DFT results

According to r2SCAN on HSE06 geometries, Ti on Hf's site next to Zr on Hf's site in HfO2 (Pca21) (charge +1, spin 1/2, about C1 symmetry, nucleus: Zr with 7 O at 2.01 to 2.51 Å, part of the defect, 4.68 Å from the atom with the most spin) (remark: a lower, rearranged state exists; the electron may be partly the host's own) has a Voronoi spin population of the atom of 0.000 electrons.
According to r2SCAN on HSE06 geometries, Pt on Si's site in 3C-SiC (F-43m) (3C polytype, charge 0, spin 1, about Cs symmetry, nucleus: C with 4 Si at 1.88 to 1.89 Å, 4.76 Å from the atom with the most spin, mean of 4 alike, the higher in isotropic coupling's size of 2 such) (remark: the ground state is unsure) has a Voronoi spin population of the atom of 0.014 electrons.